First-principles data

| Formula | Symmetry | Theory | Heat of formation [eV/atom] |
|---|---|---|---|
| InB4Sb5 | Cm | SevenNet-l3i5 (machine-learned potential) | 0.4 |